First-principles data

Pd6In2B (P4/mmm) was studied in r2SCAN, where its palladium 4d occupation number per atom equals 9.3, its palladium 4d band centre (filled states only, Fermi level at zero) equals -3.41 eV, its indium 5s occupation number per atom equals 1.1, its indium 5s band centre (filled states only, Fermi level at zero) equals -6.27 eV, its indium 5p occupation number per atom equals 1.9 and its indium 5p band centre (filled states only, Fermi level at zero) equals -3.89 eV.

LaYCu2O2Te2 (P4mm) was studied in r2SCAN, where its energy offset between the first and second valence bands equals 0.00 eV.

Within HSE06, orthorhombic C12H16CoN2O8 (No. 44) is found to have a computed Eg^dir of 3.51 eV.

NdAuSb2 (P4/nmm) was studied in r²SCAN+rVV10, where its ΔEf equals -0.81 eV atom⁻¹.

cubic Fr2NaYF6 (No. 225) was studied in r2SCAN, where its electric field gradient (EFG) Vzz at francium nuclei equals 0.00 ×10²¹ V/m², its electric field gradient (EFG) Vzz at sodium nuclei equals 0.00 ×10²¹ V/m², its electric field gradient (EFG) Vzz at yttrium nuclei equals 0.00 ×10²¹ V/m², its electric field gradient (EFG) Vzz at fluorine nuclei equals 1.46 ×10²¹ V/m² and its F-site field-gradient asymmetry parameter equals 0.00.

Within r2SCAN, tetragonal Ca2AgSn (No. 123) is found to have a Ca–Ag nearest-neighbor distance of 3.26 Å and a Ca–Sn nearest-neighbor distance of 3.26 Å.

Within r2SCAN, tetragonal Sc5InGa4 (No. 123) is found to have an interband contribution to ε2 at 3 eV of 16 and an interband contribution to ε2 at 5 eV of 9.0.

rhombohedral NaZnSc(SO4)3 (No. 161) was studied in r2SCAN, where its ΔEf equals -1.97 eV atom⁻¹.